* KBi$_4$F$_{13}$ (I$\bar{4}$), Mg substituting for Bi (Mg$_\text{Bi}$), in the growth that favours it most: r2SCAN with HSE06 band edges (remark: further charges may be stable) defect formation energy at the valence band maximum (q = 0) 1.34 eV, defect formation energy at the valence band maximum (q = -1) 2.91 eV